Calculated properties

glassy Si$_4$O$_5$N$_2$, one CO2 molecule, at the bottleneck of one simulation cell, within a ring of 8 Si, 3 N and 5 O, centered 1.88 Å from the nearest atom of the unperturbed glass, shortest contact C···O 2.39 Å by PBE0-D3(BJ) on r²SCAN+rVV10 geometries (remark: not checked against measurements; a learned potential made the glass; for the intact gas, which may also react with the glass) -> barrier to permeation (highest point of the easiest path through the glass, relative to the free gas) 1.11 eV, barrier to diffusion (highest point of the easiest path through the glass, relative to the lowest site) 1.34 eV
a-SiCN:H with 21 at.% H (modeled as Si$_{46}$N$_{32}$C$_{26}$H$_{28}$), one NH3 molecule, passing through a ring of 9 Si, 4 C and 5 N at one cell's bottleneck, centered 1.39 Å from the nearest atom of the glass before gas insertion, closest approach H to H 1.69 Å by r²SCAN on r²SCAN+rVV10 geometries (remark: not checked against measurements; the glass is a bond-switching model; for the intact gas, which may also react with the glass) -> barrier to permeation (highest point of the easiest path through the glass, relative to the free gas) 2.13 eV, barrier to diffusion (highest point of the easiest path through the glass, relative to the lowest site) 2.45 eV
borophosphosilicate glass with a 3:2:14 molar ratio of boron to phosphorus to silicon (model composition Si$_{28}$B$_6$P$_4$O$_{75}$), one Ar atom, one cell's bottleneck, ring composition 5 Si, 1 B, 1 P, 7 O, center 2.04 Å from the nearest unperturbed host atom, shortest guest–host distance 2.60 Å (Ar–O) by r²SCAN on r²SCAN+rVV10 geometries (remark: not checked against measurements; the glass is a bond-switching model) -> barrier to permeation (highest point of the easiest path through the glass, relative to the free gas) 1.22 eV, barrier to diffusion (highest point of the easiest path through the glass, relative to the lowest site) 1.19 eV
H-containing amorphous SiOCN (11 at.% H, simulated as Si$_{40}$O$_{40}$N$_{18}$C$_{10}$H$_{14}$), one CO2 molecule, bottleneck of one supercell, Si10C3O7 ring, centered 1.48 Å from the nearest atom of the pristine host, shortest guest–host distance 2.06 Å for O···H by PBE0-D3(BJ) on r²SCAN+rVV10 geometries (remark: not checked against measurements; the glass is a bond-switching model; for the intact gas, which may also react with the glass) -> barrier to permeation (highest point of the easiest path through the glass, relative to the free gas) 0.68 eV, barrier to diffusion (highest point of the easiest path through the glass, relative to the lowest site) 1.20 eV
low-density amorphous SiO$_2$ network, one Kr atom, closest guest–host pair Kr···O at 2.88 Å, in one cell's bottleneck, bounded by a ring of 9 Si plus 9 O and centred 2.58 Å from the nearest atom of the glass without the guest by rev-vdW-DF2 on r²SCAN+rVV10 geometries (remark: not checked against measurements; the glass is a bond-switching model) -> barrier to permeation (highest point of the easiest path through the glass, relative to the free gas) 0.26 eV, barrier to diffusion (highest point of the easiest path through the glass, relative to the lowest site) 0.51 eV
hydrogenated amorphous silicon carbide (SiC:H) with 42% H (modelled as Si40C44H60), one Ar atom, at one cell's bottleneck, centred 0.98 Å from the nearest atom of the undisturbed glass, closest contact Ar to H 2.23 Å by r²SCAN on r²SCAN+rVV10 geometries (remark: not checked against measurements; the glass is a bond-switching model; the top is approximate, as no saddle converged) -> barrier to permeation (highest point of the easiest path through the glass, relative to the free gas) 2.78 eV, barrier to diffusion (highest point of the easiest path through the glass, relative to the lowest site) 2.50 eV
phosphosilicate glass with one P to eight Si (modelled as Si32P4O74), one H2O molecule, at one cell's bottleneck, in a ring of 8 Si, 1 P and 9 O atoms, centred 2.15 Å from the nearest atom of the undisturbed glass, closest contact H to O 1.78 Å by r²SCAN+rVV10 (remark: not checked against measurements; the glass is a bond-switching model) -> barrier to permeation (highest point of the easiest path through the glass, relative to the free gas) 0.13 eV, barrier to diffusion (highest point of the easiest path through the glass, relative to the lowest site) 0.81 eV, zero-point correction to the barrier to permeation 0.11 eV
porous organosilicate glass (SiCOH) with two methyl groups to three Si (modelled as Si27C18O45H54), one Ne atom by r²SCAN+rVV10 (remark: not checked against measurements; the glass is a bond-switching model; in some cells what the saddle joins is unconfirmed, or a lower path may be missing, or the top is approximate, as no saddle converged) -> barrier to permeation (highest point of the easiest path through the glass, relative to the free gas, median over 5 cells) -0.05 eV, barrier to permeation with zero-point energy (highest point of the easiest path through the glass, relative to the free gas, median over 5 cells) -0.04 eV, barrier to diffusion (highest point of the easiest path through the glass, relative to the lowest site, median over 5 cells) 0.07 eV, barrier to diffusion with zero-point energy (highest point of the easiest path through the glass, relative to the lowest site, median over 5 cells) 0.06 eV
a-C:H with 36 at.% H (modeled as C$_{96}$H$_{54}$), one HCl molecule, limiting constriction of one cell, ring size 17 (all C), centered 1.51 Å from the closest atom of the pristine network, d$_{min}$(H–C) = 1.92 Å by r²SCAN+rVV10 (remark: not checked against measurements; the glass is a bond-switching model; for the intact gas, which may also react with the glass) -> barrier to permeation (highest point of the easiest path through the glass, relative to the free gas) 2.46 eV, barrier to diffusion (highest point of the easiest path through the glass, relative to the lowest site) 2.79 eV, zero-point correction to the barrier to permeation 0.07 eV
amorphous SiBCN with 8% H (modelled as Si28B24N54C8H10), one N2 molecule by rev-vdW-DF2 on r²SCAN+rVV10 geometries (remark: not checked against measurements; the glass is a bond-switching model; for the intact gas, which may also react with the glass; in some cells what the saddle joins is unconfirmed, or the top is approximate, as no saddle converged, or counted from a lower form of the glass) -> barrier to permeation (highest point of the easiest path through the glass, relative to the free gas, median over 5 cells) 1.39 eV
amorphous silicon nitride with 20 at.% incorporated H (SiN:H, simulated as Si$_{44}$N$_{62}$H$_{26}$), one HF molecule, closest guest–host pair H···N at 1.40 Å, in one cell's bottleneck, bounded by a ring of 9 Si plus 9 N and centred 1.58 Å from the nearest atom of the glass without the guest by r²SCAN+rVV10 (remark: not checked against measurements; the glass is a bond-switching model; for the intact gas, which may also react with the glass) -> barrier to permeation (highest point of the easiest path through the glass, relative to the free gas) -0.10 eV, barrier to diffusion (highest point of the easiest path through the glass, relative to the lowest site) 0.60 eV, zero-point correction to the barrier to permeation 0.04 eV
Si$_{32}$C$_{16}$O$_{48}$H$_{32}$ supercell representing OSG (SiCOH) with one CH$_2$ bridge per three oxygen bridges, one Ar atom, at the migration bottleneck of one glass model, centred 1.65 Å from the nearest atom before gas insertion, tightest contact 2.33 Å from guest Ar to host H by r²SCAN on r²SCAN+rVV10 geometries (remark: not checked against measurements; the glass is a bond-switching model) -> barrier to permeation (highest point of the easiest path through the glass, relative to the free gas) 0.51 eV, barrier to diffusion (highest point of the easiest path through the glass, relative to the lowest site) 0.59 eV
glassy AlN, one Kr atom, at the migration bottleneck of one glass model, centred 0.98 Å from the nearest atom before gas insertion, tightest contact 2.46 Å from guest Kr to host Al by r²SCAN on r²SCAN+rVV10 geometries (remark: not checked against measurements; a learned potential made the glass; bonds of the glass change; a lower path may be missing) -> barrier to permeation (highest point of the easiest path through the glass, relative to the free gas) 9.57 eV, barrier to diffusion (highest point of the easiest path through the glass, relative to the lowest site) 5.62 eV
fluorosilicate glass (SiOF) with 7% F (modelled as Si36F8O68), one N2 molecule by r²SCAN on r²SCAN+rVV10 geometries (remark: not checked against measurements; the glass is a bond-switching model) -> barrier to permeation (highest point of the easiest path through the glass, relative to the free gas, median over 5 cells) 0.78 eV, barrier to diffusion (highest point of the easiest path through the glass, relative to the lowest site, median over 5 cells) 0.82 eV